Simulation summary

CH4 (C2/c), at 6 GPa / rVV10 / minimum optical phonon frequency ω_min at the Γ point (imaginary modes negative) 136.3 cm^-1